Computed values

Calculations on a (110) slab of cubic Mn2FeGe (F-43m, cubic) (8.0 Å film) with HISS (remark: doubtful: it includes the strain energy of another functional's geometry) yield a surface energy of 0.31 J/m². Calculations on a (001) slab of tetragonal BeP2 (P41212, tetragonal) (4.2 Å film) with r²SCAN yield a computed smallest direct gap of 1.960 eV. With GGA-PBEsol, we obtain for a substitutional B impurity at the N site in marcasite-type RuN2 (1 in 16) a density of states within about 0.4 eV of the Fermi level of 0.427 states/eV per atom. With r2SCAN+rVV10, we obtain for vacancy-ordered double perovskite Rb2ZrCl6 (Fm-3m) an energy of formation of -2.35 eV per atom. With HSE, we obtain for BeZnMg6S8 (Amm2) an energy of mixing from BeMg3S4 and ZnMg3S4 in the I-42m structure of 5.911 meV/atom. With GGA-PBEsol, we obtain for tetragonal LaIrPdGa2 (P4/nmm, tetragonal) a lattice constant a of 4.263 Å and a lattice constant c of 10.36 Å. With HISS, we obtain for a neutral Ga vacancy in InGa2Al2N5 (Imm2) (30-atom cell) a computed widest gap near the Fermi level of 1.295 eV, a computed gap between filled and empty levels of 1.295 eV, a net spin moment of the cell of 3 μB and a largest spin moment on one atom of 0.678 μB. Calculations on a (100) slab of monoclinic YCuSTe (P21/c, monoclinic) (12.4 Å film) with GGA-PBEsol yield an ionization potential of 4.21 eV. Calculations on trigonal Pb7Ga2 (P-31m, trigonal) with optB86b-vdW yield a volume of 28.6 Å³ per atom. With r²SCAN, we obtain for tetragonal TaTi2O6 (P42/mnm, tetragonal) a volume of 11.0 Å³ per atom. With GGA-PBEsol, we obtain for tetragonal La2Pt3AgSn4 (P-4m2, tetragonal) a density of states within about 0.4 eV of the Fermi level of 0.462 states/eV per atom. Calculations on tetragonal Mo2IrCo (P4/mmm, tetragonal) with r²SCAN yield an energy of formation of -0.04 eV per atom.